Computed values

[HSE06 on r2SCAN geometries] rutile GeO2 (P42/mnm) with Ti on 4.17% of the Ge sites (1.5×10²¹ cm⁻³), periodic array of neutral dopants, at the undoped r2SCAN lattice, no spin-orbit coupling (remark: not checked against measurements): mean energy of the second-lowest Ti d level in the conduction band (above the valence band edge) = 4.70 eV, bottom of the second-lowest Ti d level in the conduction band (above the valence band edge) = 4.59 eV, top of the second-lowest Ti d level in the conduction band (above the valence band edge) = 4.82 eV, filling of the second-lowest Ti d level in the conduction band = 0.0 %, share on Ti of the second-lowest Ti d level in the conduction band = 84 %